| Formula | Symmetry | Theory | Result | measured |
|---|---|---|---|---|
| indium triphosphide | R-3m, No. 166 | r2SCAN+rVV10 | theoretical density 4.30 g/cm^3; signed distance to the hull of all other phases (positive above) 24 meV/atom; cohesive energy (E_coh) 3.47 eV atom⁻¹; total DOS at the Fermi energy 0.10 per eV per atom | - |
| Ti53AgC27N27 | P1 | r²SCAN | theoretical density 5.22 g/cm^3; signed distance to the hull of all other phases (positive above) 55 meV/atom; cohesive energy (E_coh) 6.86 eV atom⁻¹; total DOS at the Fermi energy 0.30 per eV per atom | - |
| Al8Fe4Ca | I4/mmm, No. 139 | r²SCAN | theoretical density 4.13 g/cm^3; signed distance to the hull of all other phases (positive above) -25 meV/atom; cohesive energy (E_coh) 4.11 eV atom⁻¹; total DOS at the Fermi energy 0.46 per eV per atom | - |
| AlZn2AgTe4 | I-42m, No. 121 | r2SCAN+rVV10 | theoretical density 5.52 g/cm^3; signed distance to the hull of all other phases (positive above) 5 meV/atom; cohesive energy (E_coh) 3.00 eV atom⁻¹ | - |
| SrSc2O4 | Pnma | r²SCAN | theoretical density 4.60 g/cm^3; signed distance to the hull of all other phases (positive above) -42 meV/atom; cohesive energy (E_coh) 6.68 eV atom⁻¹ | density 4.59 g/cm³ |
| NbMgN2 | I41/amd, No. 141 | r²SCAN | theoretical density 5.89 g/cm^3; signed distance to the hull of all other phases (positive above) 63 meV/atom; cohesive energy (E_coh) 5.68 eV atom⁻¹; total DOS at the Fermi energy 0.22 per eV per atom | - |
| Cr4InS8 | F-43m, No. 216 | r²SCAN | theoretical density 3.77 g/cm^3; signed distance to the hull of all other phases (positive above) 20 meV/atom; cohesive energy (E_coh) 4.01 eV atom⁻¹; total DOS at the Fermi energy 0.76 per eV per atom | - |
| orthorhombic perovskite SZO | Pnma, No. 62 | r2SCAN+rVV10 | theoretical density 5.47 g/cm^3; signed distance to the hull of all other phases (positive above) -40 meV/atom; cohesive energy (E_coh) 6.93 eV atom⁻¹ | density 5.52 g/cm³ (theoretical (X-ray) density, alternative report) |